{"formula": "Cs2BiSbO4", "sg": "C2", "case": "N substituting for O (next to 1 Sb), 6.25% N", "xc": "LDA", "remark": "doubtful: it relaxed to a cell whose proportions differ from the given one's by over 8%", "calculated widest gap near the Fermi level [eV]": 1.577, "calculated gap between filled and empty levels [eV]": 0.214}